With DFT (r2SCAN), we obtain for a free-standing (111) nanofilm (thickness 0.24 nm) of Au in Fm-3m (1 atomic layer, 300 K, current along [1-21]) (remark: not checked against measurements) a ballistic conductance per width of 2.83 G₀/nm, a ballistic conductance per cross-sectional area of 0.921 ×10¹⁵ S/m², a ratio to the bulk's ballistic conductance per area of 1.06 and a ratio to the bulk's conductivity (at the same constant relaxation time) of 1.28.
With optB88-vdW//rev-vdW-DF2, we obtain for Ir(111) with adsorbed CH3C(C)(CH3)NH2 (remark: the same calculation in rev-vdW-DF2 missed its lab check) a formation energy (against CH4(g), NH3(g) and H2(g)) of 1.97 eV.
Calculations on InGaZnO4 (R3m) with Ge on 6.25% of the Ga sites (7.7×10²⁰ cm⁻³) (crystal with Ga and Zn in separate layers, periodic array of neutral dopants, at the undoped r2SCAN lattice, no spin-orbit coupling) with DFT (r2SCAN) (remark: the same calculation in HSE06 missed its lab check) yield a calculated change in the band gap on doping (between the host-like band edges) of -0.054 eV.
Calculations on a Si dangling bond (backed by two Si and one O) near the interface of SiO2 on Si0.75Ge0.25(001) strained to Si (0.7 Å into the Si0.75Ge0.25 from interface 2, total charge 0, reaction: Si-H → bare Si + H on a nearby anion) with DFT (r2SCAN) (remark: one path at one site in one model; only H's modes are counted; the same calculation in HSE06 missed its lab check) yield a zero-point correction to the forward barrier (with hydrogen) of -0.079 eV, a zero-point correction to the forward barrier (with deuterium) of -0.056 eV, a zero-point correction to the reverse barrier (with hydrogen) of -0.165 eV, a zero-point correction to the reverse barrier (with deuterium) of -0.117 eV, a zero-point correction to the reaction energy (with hydrogen) of 0.086 eV and a zero-point correction to the reaction energy (with deuterium) of 0.061 eV.
With LAK, we obtain for rock-salt HfN in Fm-3m (r2SCAN structure) a product ρλ of resistivity and mean free path (constant mean free path) of 6.62 ×10⁻¹⁶ Ω m².
With CCSD(T)//PBE0-D3(BJ), we obtain for the gas-phase reaction Ti(C5Me5)(OMe)3 → Ti(OMe)3 + C5Me5 (remark: not checked against measurements) a bond dissociation enthalpy at 298 K of 313.6 kJ/mol.
With hybrid DFT (HSE06), we obtain for a Zn antisite on the Ga site next to Ga-site Sn in InGaZnO4 in P2/m (with its cations ordered, in its lowest form at each charge) (remark: the supercell may bias an open shell's anisotropy; not checked against measurements) a change in formation energy at a hydrostatic volume change of -1.5% (charge +1, Fermi level at the valence band top) of 219 meV, a change in formation energy at a hydrostatic volume change of +1.5% (charge +1, Fermi level at the valence band top) of -215 meV, a change in formation energy at -2% biaxial strain in the (001) plane (charge +1, Fermi level at the valence band top) of 102 meV, a change in formation energy at +2% biaxial strain in the (001) plane (charge +1, Fermi level at the valence band top) of -51 meV, a change in formation energy at -1% strain under uniaxial stress along [100] (charge +1, Fermi level at the valence band top) of 5 meV and a change in formation energy at +1% strain under uniaxial stress along [100] (charge +1, Fermi level at the valence band top) of -5 meV.
With r2SCAN+rVV10, we obtain for the reaction HF(g) → F(surface) + 1/2 H2(g) on F adsorbed on clean Cu(111), coverage 13.7 nm⁻² (0.66 nm² cell) (remark: this method missed its lab check; a rebuilt layer, which a real surface needn't reach) a mean reaction energy (from zero up to this coverage) of -0.16 eV.
With r2SCAN ΔSCF on r2SCAN+rVV10 geometries, we obtain for an S atom (in C2H7HfO2S; bonded to H and Hf; accepting an H bond from O) of the adsorbed product of the step O-Hf(OMe)3* + H2S → O-Hf(OMe)2(SH)* + MeOH (earlier: Hf(OMe)4 monomer binds at O-H and loses OMe as MeOH) on (101) surface of α-cristobalite SiO2 with a single-silanol density of 4.9 nm⁻² (coverage 0.61 per nm²) (remark: not checked against measurements; the product may have lower forms) a core-level S 2p3/2 binding-energy shift (relative to S bonded to 2 H in gaseous H2S) of -2.20 eV, an initial-state part of the S 2p3/2 shift (relative to S bonded to 2 H in gaseous H2S) of -0.45 eV and a final-state (screening) part of the S 2p3/2 shift (relative to S bonded to 2 H in gaseous H2S) of -1.75 eV.
With r2SCAN+rVV10, we obtain for a slab model of the tetragonal Hf0.5Zr0.5O2 (110) surface (P42/nmc, free-standing, 8 cation layers) (indexed on a 3.6 × 3.6 × 5.2 Å cell, Hf and Zr in alternate planes, bare) (remark: not checked against measurements; it may have no barrier to the lower form; only metastable) a surface stress along the cell's 5.06 Å edge (positive if tensile) of 2.63 N/m, a surface stress perpendicular to the cell's 5.06 Å edge (positive if tensile) of 5.02 N/m and a magnitude of the shear surface stress along the cell's 5.06 Å edge of 0.03 N/m.
Calculations on a surface F atom (bonded to 2 Al; 0.1 Å above the adsorbate-free surface's top heavy atom) beside intact adsorbed TaCl5 on amorphous Al2O3 surface at a coverage of 7.2 F atoms per nm² (coverage 0.90 per nm²) with r2SCAN+rVV10 (remark: one small patch, and a learned potential made the glass; the surface is metastable, as it has a lower form; a bond of the surface opens) yield a shortest bond length F-Al of 1.80 Å and a longest bond length F-Al of 1.91 Å.
With r2SCAN ΔSCF on r2SCAN+rVV10 geometries, we obtain for a C atom (in C6H18HfN3; bonded to 3 H and N; one of 6 alike) of the adsorbed product of the step Hf(NMe2)4 → Hf(NMe2)3* + NMe2* on HfO2(-111) (monoclinic, clean surface) (coverage 0.76 per nm²) (remark: its lab check passed, but had no case like this; the product may have lower forms) a core-level C 1s binding energy (from the vacuum level of the adsorbate-free surface, calibrated to one measured line) of 290.99 eV.
Calculations on atomic Cl on β-Si3N4(0001) with OH and NH groups at 6.0 and 6.0 per nm² respectively (coverage 0.67 per nm²) with r2SCAN+rVV10 (remark: a self-trapped state could be lower; the gap nearly closes, so it's sensitive to the cell and method; the surface is metastable, as it has a lower form) yield a shortest hydrogen bond (O-H···Cl, from the surface's H to the acceptor) of 2.11 Å.
Calculations on an O atom (of a hydroxyl; neighbours Zn at 1.97 Å (which has 4 O), In at 2.20 Å (6 O); H at 0.988 Å; 0.99 Å from the defect) at interstitial H (charge +1; as a hydroxyl; nearest metals Zn at 2.4 Å, In at 2.6 Å, Ga at 2.7 Å, In at 3.1 Å and In at 3.1 Å) in amorphous In-Ga-Zn oxide (In:Ga:Zn = 3:1:1) with HSE06 ΔSCF on r2SCAN geometries (remark: a learned potential made the glass; without the cell's charged background, about 0.2 eV higher per unit of positive charge) yield a core-level O 1s binding-energy shift (relative to its element's mean in the defect-free film) of 0.59 eV.
Calculations on the second transition state in the aqueous cleavage of the Ge-O bond of Ge(OH)2F-OSiH3 (a cluster model of SiGe's oxide) by H3PO4 (3 further explicit waters, etchant at 1 mol/L, associative path; at this point: H transfer) with B3LYP-D4/C-PCM yield a Ge-O distance (bond to the leaving group) of 1.943 Å and a magnitude of the imaginary frequency of 553 cm-1.
Calculations on a shorted FeCAP made of (001)-oriented Pca21 Hf0.5Zr0.5O2 and Pt(110) electrodes (8 cation planes thick, ordered alloy, fcc Pt strained to fit the film, abrupt single-domain model, polarization counted from cubic fluorite, at the interface that the polarization points toward) with r2SCAN+rVV10 (remark: not checked against measurements; the electrode is strained by up to 5.7%; an electrode reconstructed; the film reconstructed here) yield an areal density of contacts from the film's O to the electrode's Pt of 5.0 per nm², a shortest length of contacts from the film's O to the electrode's Pt of 2.09 Å, a mean length of contacts from the film's O to the electrode's Pt of 2.15 Å, an areal density of contacts from the film's Hf to the electrode's Pt of 10.1 per nm², a shortest length of contacts from the film's Hf to the electrode's Pt of 2.64 Å and a mean length of contacts from the film's Hf to the electrode's Pt of 2.97 Å.